DFT results

Crystal & Case & Theory & Remark & κL (300 K, boundary MFP 20 nm) [W m⁻¹ K⁻¹] & κL (300 K, boundary MFP 100 nm) [W m⁻¹ K⁻¹] & κL (300 K, boundary MFP 1000 nm) [W m⁻¹ K⁻¹] \\
\hline
β-SiC & vanadium incorporated on the C sublattice, 1×10²⁰ cm⁻³ defects in the +3 charge state, V displaced on relaxation into an interstitial–vacancy-like pair, without phonon–carrier scattering & PBEsol (partly with r²SCAN force constants) + T-matrix and Boltzmann transport & the same calculation in r2SCAN missed its lab check on dopants that give free carriers; the defect's scattering is probably a little low; may not be converged in the phonon mesh & 23.8 & 43.2 & 66.0 \\